Relaxed structures from a DFT study of Sb on Al's site at the Al core of the 90° Shockley partial in AlSb (F-43m)

They can include metastable forms and reference structures, such as a clean host or a free molecule. Learned potentials proposed many of the starting structures, and made any amorphous part.

The defect in the dipole's cell (Al287Sb289, charge +1, net moment 1 μB), relaxed in r2SCAN:
576
Lattice="21.3824 -21.4636 0.0156 23.9224 21.4636 -0.0279 0 0 17.4789" pbc="T T T"
Al 24.739 -17.428 0.016
Al 19.597 -13.846 0.01
Al 27.124 -13.821 0.008
Sb 11.957 -11.168 0.016
Sb 19.562 -11.166 0.01
Sb 27.093 -11.159 0.004
Al 22.089 -10.278 0.009
Sb 22.126 -7.599 0.012
Sb 29.62 -7.617 0.005
Al 32.131 -6.755 0.027
Al 9.373 -6.675 0.012
Al 17.095 -6.69 0.004
Al 24.651 -6.705 0.008
Sb 32.188 -4.079 0.023
Sb 9.284 -3.991 0.012
Sb 17.228 -4.013 0.001
Sb 24.782 -4.024 0.008
Al 4.173 -3.121 0.006
Al 19.796 -3.125 0.007
Al 27.308 -3.116 -0.001
Sb 20.172 -0.465 0.007
Sb 3.814 -0.446 0.046
Sb 8.332 3.136 0.008
Sb 23.036 3.124 0.005
Sb 38.584 3.092 0.009
Sb 15.663 3.268 0.023
Al 25.571 4.039 0.002
Al 41.107 4.044 -0.015
Al 18.154 4.088 0.02
Sb 18.215 6.742 0.018
Sb 25.692 6.714 0.003
Sb 33.327 6.654 0.033
Al 13.236 7.617 -0.007
Al 20.716 7.62 0.007
Al 28.227 7.602 0.007
Al 35.87 7.584 -0.003
Sb 13.219 10.264 -0.005
Sb 20.733 10.287 0.009
Sb 28.267 10.284 0
Al 15.725 11.126 0.036
Al 23.235 11.19 -0.003
Al 30.799 11.176 0.012
Sb 23.19 13.866 -0.009
Sb 30.771 13.864 -0.007
Al 18.183 14.675 -0.007
Al 25.7 14.763 -0.014
Al 20.541 18.316 -0.023
Al 8.691 0.464 0.102
Al 33.303 3.949 0.088
Sb 15.692 13.784 0.078
Al 34.708 -3.28 0.214
Al 15.113 0.682 0.343
Sb 35.237 -0.67 0.73
Al 12.77 0.677 1.477
Sb 37.881 -0.663 1.929
Sb 13.335 -3.899 2.036
Al 13.265 -6.604 2.123
Sb 31.34 -0.502 2.131
Al 26.474 0.464 2.111
Al 42.792 0.48 2.134
Sb 11.957 3.182 2.092
Al 9.476 7.649 2.141
Sb 23.935 21.004 2.139
Sb 18.484 -18.318 2.186
Al 20.997 -17.417 2.19
Sb 20.871 -14.744 2.189
Sb 28.369 -14.719 2.177
Al 15.753 -13.883 2.193
Al 23.384 -13.852 2.19
Sb 15.749 -11.18 2.188
Sb 23.343 -11.179 2.189
Sb 30.829 -11.168 2.178
Al 33.35 -10.354 2.192
Al 18.29 -10.276 2.196
Al 25.852 -10.28 2.193
Al 10.695 -10.234 2.207
Sb 33.335 -7.708 2.193
Sb 18.332 -7.587 2.205
Sb 25.881 -7.608 2.191
Sb 10.71 -7.52 2.194
Al 20.876 -6.702 2.199
Al 28.392 -6.723 2.187
Sb 5.491 -3.995 2.198
Sb 21.012 -4.021 2.206
Sb 28.491 -4.046 2.184
Al 38.252 -3.304 2.188
Al 31.001 -3.178 2.204
Al 15.981 -3.066 2.169
Al 23.557 -3.116 2.19
Al 8.018 -3.047 2.235
Sb 23.914 -0.449 2.174
Al 19.057 0.446 2.23
Al 5.103 0.465 2.23
Sb 4.61 3.12 2.174
Sb 19.314 3.119 2.204
Sb 26.841 3.128 2.175
Al 37.179 3.9 2.19
Al 21.821 4.029 2.197
Al 29.418 4 2.182
Al 7.066 4.087 2.157
Al 14.403 4.163 2.172
Sb 37.132 6.619 2.174
Sb 21.935 6.703 2.193
Sb 29.507 6.689 2.184
Sb 14.463 6.801 2.2
Al 16.977 7.614 2.203
Al 24.447 7.615 2.189
Al 32.061 7.565 2.228
Sb 16.979 10.268 2.215
Sb 24.486 10.294 2.185
Sb 32.092 10.273 2.196
Al 19.476 11.163 2.194
Al 27.006 11.194 2.183
Sb 19.43 13.83 2.191
Sb 26.978 13.877 2.175
Al 21.921 14.743 2.177
Al 29.503 14.784 2.18
Sb 21.797 17.417 2.161
Al 24.285 18.331 2.154
Al 35.829 -6.857 2.304
Sb 16.563 -0.448 2.273
Sb 34.534 3.037 2.322
Sb 35.788 -4.206 2.428
Sb 7.702 -0.372 2.407
Al 33.787 0.457 2.658
Sb 12.795 -0.411 3.981
Al 38.893 0.46 4.224
Sb 14.508 -7.52 4.344
Al 12.166 -3.007 4.273
Sb 3.762 -0.462 4.338
Sb 27.59 -0.457 4.336
Sb 41.476 -0.461 4.251
Al 1.238 0.465 4.332
Al 30.094 0.461 4.26
Sb 15.566 3.112 4.33
Al 41.101 4.035 4.335
Al 10.743 4.134 4.29
Sb 10.727 6.785 4.307
Sb 25.555 17.421 4.341
Al 20.538 18.335 4.337
Sb 22.251 -18.332 4.372
Al 24.75 -17.429 4.376
Sb 17.065 -14.75 4.371
Sb 24.628 -14.76 4.374
Al 19.596 -13.855 4.372
Al 27.126 -13.862 4.376
Sb 11.961 -11.185 4.383
Sb 19.565 -11.177 4.375
Sb 27.077 -11.198 4.376
Al 22.091 -10.286 4.375
Al 29.578 -10.322 4.367
Al 14.487 -10.23 4.365
Sb 29.572 -7.67 4.373
Sb 22.13 -7.609 4.376
Al 32.092 -6.893 4.378
Al 17.072 -6.657 4.389
Al 24.651 -6.71 4.377
Al 9.451 -6.549 4.382
Sb 32.087 -4.258 4.365
Sb 39.477 -4.103 4.4
Sb 17.172 -3.969 4.404
Sb 24.777 -4.034 4.372
Sb 9.484 -3.816 4.38
Al 4.137 -3.133 4.369
Al 19.764 -3.106 4.389
Al 27.297 -3.129 4.366
Al 15.295 0.426 4.436
Al 22.716 0.455 4.397
Sb 23.052 3.122 4.377
Sb 30.666 3.093 4.393
Sb 38.559 3.119 4.356
Sb 8.252 3.259 4.361
Al 18.068 4.01 4.377
Al 25.587 4.034 4.364
Sb 33.323 6.641 4.439
Sb 18.177 6.683 4.384
Sb 25.708 6.716 4.367
Al 13.222 7.65 4.378
Al 20.683 7.583 4.375
Al 28.243 7.615 4.365
Al 35.871 7.566 4.369
Sb 13.21 10.295 4.381
Sb 20.714 10.255 4.373
Sb 28.292 10.305 4.363
Al 15.73 11.11 4.407
Al 23.216 11.17 4.37
Al 30.828 11.222 4.371
Sb 15.71 13.758 4.448
Sb 23.175 13.846 4.362
Sb 30.837 13.929 4.357
Al 18.182 14.692 4.385
Al 25.682 14.746 4.356
Sb 20.159 -0.446 4.466
Al 33.29 3.935 4.508
Al 34.506 -3.304 4.606
Al 8.844 0.671 4.671
Sb 34.005 -0.682 5.143
Al 11.188 0.656 5.801
Sb 31.349 -0.672 6.312
Al 42.745 0.462 6.441
Sb 11.923 3.168 6.447
Sb 30.831 -11.179 6.549
Sb 15.769 -11.147 6.547
Al 13.257 -6.6 6.548
Sb 5.457 -4.036 6.542
Sb 13.313 -3.891 6.546
Al 30.953 -3.303 6.539
Al 7.97 -3.075 6.534
Sb 37.897 -0.51 6.465
Al 26.458 0.48 6.545
Sb 4.598 3.127 6.547
Al 14.416 4.041 6.523
Sb 14.442 6.707 6.541
Al 9.482 7.629 6.504
Al 26.999 11.172 6.547
Sb 26.962 13.852 6.538
Al 21.914 14.742 6.543
Al 29.484 14.752 6.534
Sb 21.79 17.42 6.526
Al 24.277 18.333 6.52
Sb 23.911 21.007 6.465
Sb 18.455 -18.331 6.55
Al 20.975 -17.428 6.554
Sb 20.858 -14.754 6.561
Sb 28.366 -14.718 6.575
Al 23.374 -13.863 6.56
Al 15.796 -13.836 6.558
Sb 23.331 -11.19 6.564
Al 18.308 -10.267 6.558
Al 25.844 -10.303 6.564
Al 33.341 -10.328 6.581
Al 10.696 -10.241 6.566
Sb 33.331 -7.679 6.588
Sb 18.348 -7.587 6.557
Sb 25.862 -7.633 6.566
Sb 10.708 -7.53 6.56
Al 28.372 -6.762 6.562
Al 35.837 -6.85 6.642
Al 20.889 -6.703 6.561
Sb 28.441 -4.097 6.56
Sb 21.025 -4.028 6.559
Al 38.216 -3.191 6.563
Al 23.568 -3.121 6.559
Al 15.928 -3.036 6.61
Sb 7.356 -0.456 6.568
Sb 23.936 -0.458 6.572
Al 4.872 0.451 6.564
Al 18.84 0.452 6.636
Sb 19.279 3.108 6.566
Sb 26.824 3.141 6.558
Al 21.802 4.013 6.556
Al 29.384 4.032 6.553
Al 37.276 4.022 6.577
Al 7.065 4.089 6.563
Sb 21.925 6.691 6.558
Sb 29.495 6.713 6.558
Sb 37.191 6.706 6.553
Al 16.948 7.579 6.569
Al 24.441 7.598 6.551
Al 32.044 7.595 6.595
Sb 16.966 10.24 6.589
Sb 24.478 10.276 6.551
Sb 32.085 10.293 6.563
Al 19.468 11.132 6.559
Sb 19.434 13.797 6.554
Sb 35.803 -4.197 6.718
Sb 34.74 3.089 6.698
Sb 16.229 -0.366 6.794
Al 35.469 0.503 7.02
Sb 11.138 -0.431 8.317
Al 11.79 -3.031 8.626
Al 39.144 0.448 8.599
Al 30.356 0.457 8.615
Al 10.753 4.111 8.633
Sb 22.234 -18.338 8.738
Al 24.731 -17.429 8.735
Sb 24.631 -14.756 8.746
Sb 17.068 -14.741 8.747
Al 19.596 -13.847 8.749
Sb 19.561 -11.166 8.75
Al 14.495 -10.255 8.738
Al 22.088 -10.278 8.748
Al 29.602 -10.288 8.734
Sb 14.536 -7.56 8.714
Sb 29.62 -7.621 8.746
Al 9.367 -6.68 8.742
Al 17.094 -6.689 8.746
Al 24.651 -6.705 8.75
Sb 39.47 -4.131 8.721
Sb 9.274 -4.002 8.728
Sb 17.226 -4.013 8.744
Sb 24.782 -4.025 8.749
Al 4.149 -3.136 8.732
Al 19.794 -3.126 8.749
Al 27.308 -3.115 8.74
Sb 3.691 -0.478 8.745
Sb 27.764 -0.455 8.665
Sb 41.647 -0.469 8.674
Al 1.164 0.45 8.715
Al 8.628 0.416 8.705
Al 22.695 0.458 8.733
Sb 8.318 3.103 8.699
Sb 23.034 3.123 8.744
Sb 30.699 3.114 8.711
Sb 38.583 3.09 8.749
Sb 15.642 3.258 8.744
Al 25.57 4.037 8.741
Al 41.106 4.043 8.724
Sb 25.691 6.712 8.742
Sb 10.717 6.76 8.683
Al 13.226 7.604 8.722
Al 20.707 7.612 8.745
Al 28.226 7.598 8.745
Al 35.871 7.583 8.739
Sb 13.215 10.253 8.731
Sb 20.725 10.278 8.747
Sb 28.264 10.279 8.738
Al 23.227 11.181 8.735
Al 30.796 11.172 8.749
Sb 23.178 13.855 8.729
Sb 30.766 13.857 8.729
Al 18.181 14.671 8.731
Al 25.686 14.75 8.722
Sb 25.56 17.424 8.706
Al 20.539 18.313 8.715
Al 27.129 -13.844 8.758
Sb 11.957 -11.17 8.759
Sb 27.095 -11.176 8.753
Sb 22.126 -7.6 8.752
Al 32.13 -6.757 8.766
Sb 32.19 -4.079 8.764
Sb 20.167 -0.465 8.753
Al 33.304 3.95 8.828
Al 18.136 4.079 8.752
Sb 18.206 6.734 8.754
Sb 33.328 6.654 8.773
Al 15.72 11.12 8.773
Sb 15.689 13.778 8.816
Al 34.71 -3.28 8.955
Al 15.096 0.671 9.077
Sb 35.242 -0.669 9.472
Al 12.723 0.672 10.16
Sb 37.887 -0.665 10.668
Sb 13.317 -3.872 10.768
Sb 11.957 3.186 10.796
Sb 18.48 -18.321 10.926
Al 20.992 -17.417 10.926
Sb 28.378 -14.778 10.928
Sb 20.869 -14.745 10.93
Al 15.753 -13.883 10.933
Al 23.38 -13.851 10.926
Sb 15.749 -11.18 10.928
Sb 23.342 -11.178 10.929
Sb 30.826 -11.188 10.914
Al 33.346 -10.364 10.927
Al 18.29 -10.277 10.937
Al 25.853 -10.284 10.933
Al 10.694 -10.229 10.947
Sb 33.333 -7.716 10.931
Sb 18.332 -7.588 10.946
Sb 25.882 -7.611 10.932
Sb 10.706 -7.512 10.93
Al 20.876 -6.702 10.938
Al 28.392 -6.725 10.926
Al 13.258 -6.585 10.863
Sb 5.455 -4.025 10.928
Sb 21.012 -4.022 10.946
Sb 28.492 -4.048 10.924
Al 38.254 -3.308 10.928
Al 31.001 -3.179 10.943
Al 7.974 -3.085 10.924
Al 15.971 -3.066 10.908
Al 23.556 -3.115 10.93
Sb 7.472 -0.453 10.9
Sb 31.34 -0.503 10.87
Sb 23.914 -0.448 10.914
Al 4.947 0.449 10.9
Al 26.474 0.465 10.851
Al 42.78 0.476 10.883
Sb 4.585 3.113 10.906
Sb 19.304 3.118 10.938
Sb 26.841 3.129 10.915
Al 37.18 3.899 10.931
Al 7.067 4.008 10.856
Al 21.814 4.026 10.934
Al 29.418 4.001 10.921
Al 14.407 4.161 10.899
Sb 37.133 6.619 10.916
Sb 21.93 6.699 10.93
Sb 29.507 6.69 10.924
Sb 14.46 6.8 10.931
Al 9.475 7.624 10.865
Al 16.975 7.611 10.939
Al 24.442 7.609 10.928
Sb 24.478 10.286 10.924
Sb 32.091 10.275 10.935
Al 19.473 11.16 10.933
Al 26.998 11.182 10.921
Sb 19.426 13.827 10.93
Sb 26.962 13.861 10.911
Al 21.917 14.739 10.917
Al 29.484 14.76 10.915
Sb 21.792 17.412 10.902
Al 24.278 18.327 10.892
Sb 23.916 20.999 10.892
Al 35.827 -6.861 11.042
Sb 16.544 -0.446 11.015
Al 19.044 0.447 10.972
Al 32.062 7.566 10.967
Sb 16.977 10.265 10.953
Sb 34.535 3.038 11.063
Sb 35.789 -4.209 11.167
Al 33.787 0.458 11.397
Sb 12.753 -0.381 12.723
Al 12.154 -2.992 13.015
Sb 41.48 -0.461 13.007
Al 30.095 0.462 12.999
Al 38.895 0.458 12.971
Al 10.82 4.148 13.012
Sb 10.733 6.794 13.046
Sb 22.247 -18.334 13.111
Al 24.74 -17.419 13.105
Sb 17.065 -14.752 13.112
Sb 24.625 -14.755 13.112
Al 19.595 -13.856 13.113
Al 27.129 -13.877 13.109
Sb 11.959 -11.18 13.123
Sb 19.565 -11.178 13.114
Sb 27.08 -11.21 13.112
Al 22.09 -10.286 13.114
Al 29.581 -10.329 13.102
Al 14.486 -10.226 13.102
Sb 29.573 -7.677 13.111
Sb 22.13 -7.61 13.115
Sb 14.506 -7.514 13.079
Al 32.092 -6.896 13.116
Al 17.072 -6.656 13.128
Al 24.65 -6.707 13.113
Al 9.443 -6.539 13.114
Sb 32.087 -4.261 13.104
Sb 39.478 -4.102 13.142
Sb 17.17 -3.967 13.141
Sb 24.778 -4.032 13.11
Sb 9.467 -3.792 13.09
Al 4.134 -3.146 13.107
Al 19.763 -3.105 13.128
Al 27.298 -3.128 13.104
Sb 3.752 -0.474 13.087
Sb 27.591 -0.456 13.075
Al 1.229 0.461 13.081
Al 22.714 0.456 13.136
Sb 15.566 3.121 13.067
Sb 23.049 3.123 13.115
Sb 30.667 3.094 13.133
Sb 38.559 3.117 13.096
Sb 8.302 3.316 13.137
Al 18.072 4.013 13.115
Al 25.586 4.034 13.102
Al 41.102 4.034 13.076
Sb 18.177 6.686 13.123
Sb 25.707 6.716 13.106
Al 20.684 7.584 13.114
Al 28.242 7.615 13.105
Al 35.871 7.569 13.109
Al 13.235 7.654 13.114
Sb 13.211 10.298 13.119
Sb 20.714 10.255 13.112
Sb 28.292 10.306 13.102
Al 15.733 11.112 13.146
Al 23.217 11.169 13.109
Al 30.828 11.221 13.111
Sb 23.173 13.845 13.102
Sb 30.833 13.93 13.093
Al 18.184 14.693 13.125
Al 25.68 14.742 13.094
Sb 25.551 17.417 13.081
Al 20.54 18.335 13.08
Sb 20.154 -0.445 13.204
Al 15.28 0.437 13.174
Al 33.29 3.937 13.247
Sb 33.323 6.643 13.179
Sb 15.71 13.759 13.188
Al 34.506 -3.306 13.345
Sb 9.031 0.594 13.413
Sb 34.004 -0.684 13.88
Al 11.449 0.733 14.763
Sb 31.349 -0.673 15.051
Sb 37.893 -0.51 15.207
Al 42.763 0.464 15.196
Sb 11.973 3.279 15.224
Sb 23.942 21.014 15.236
Sb 18.459 -18.33 15.292
Al 20.979 -17.429 15.296
Sb 20.858 -14.754 15.302
Sb 28.373 -14.722 15.311
Al 23.373 -13.863 15.302
Al 15.796 -13.836 15.296
Sb 23.332 -11.19 15.302
Sb 30.833 -11.179 15.288
Sb 15.769 -11.148 15.283
Al 18.308 -10.267 15.297
Al 25.842 -10.299 15.294
Al 33.343 -10.328 15.321
Al 10.694 -10.232 15.304
Sb 33.331 -7.679 15.328
Sb 18.348 -7.587 15.294
Sb 25.862 -7.629 15.3
Sb 10.703 -7.515 15.297
Al 28.373 -6.762 15.298
Al 20.889 -6.703 15.299
Al 13.257 -6.6 15.285
Sb 28.44 -4.098 15.297
Sb 5.465 -4.025 15.285
Sb 21.026 -4.028 15.296
Sb 13.315 -3.888 15.278
Al 30.953 -3.304 15.277
Al 38.215 -3.191 15.304
Al 7.996 -3.105 15.275
Al 23.569 -3.12 15.297
Al 15.932 -3.032 15.348
Sb 23.937 -0.457 15.309
Al 4.885 0.485 15.278
Al 26.459 0.481 15.283
Sb 4.593 3.147 15.281
Sb 19.28 3.112 15.305
Sb 26.823 3.143 15.297
Al 21.804 4.015 15.295
Al 29.383 4.033 15.292
Al 37.275 4.022 15.317
Al 14.486 4.087 15.278
Sb 14.462 6.743 15.286
Sb 21.927 6.694 15.298
Sb 29.495 6.714 15.298
Sb 37.191 6.706 15.292
Al 9.49 7.629 15.251
Al 16.969 7.599 15.31
Al 24.444 7.602 15.291
Al 32.044 7.597 15.335
Sb 16.976 10.256 15.33
Sb 24.482 10.281 15.291
Sb 32.085 10.296 15.303
Al 19.477 11.143 15.299
Al 27.004 11.178 15.287
Sb 19.441 13.806 15.295
Sb 26.969 13.86 15.277
Al 21.921 14.749 15.285
Al 29.493 14.756 15.275
Sb 21.798 17.427 15.268
Al 24.288 18.338 15.266
Al 35.838 -6.85 15.382
Sb 7.39 -0.456 15.449
Al 18.839 0.455 15.374
Sb 34.739 3.089 15.437
Al 7.062 4.084 15.362
Sb 35.802 -4.198 15.458
Sb 16.223 -0.36 15.529
Al 35.465 0.502 15.759
Sb 11.172 -0.451 17.149
Al 39.141 0.449 17.34
Sb 14.539 -7.565 17.448
Al 11.816 -3.066 17.382
Sb 27.765 -0.455 17.403
Sb 41.645 -0.467 17.415
Al 30.356 0.457 17.354
Sb 30.698 3.114 17.45
Al 10.768 4.144 17.426
Sb 10.724 6.786 17.439
Sb 25.581 17.441 17.45
Sb 22.245 -18.336 17.48
Sb 24.635 -14.754 17.485
Sb 17.068 -14.74 17.486
Al 14.497 -10.259 17.473
Al 29.603 -10.282 17.473
Sb 39.471 -4.128 17.462
Al 1.243 0.458 17.473
Al 22.699 0.459 17.47
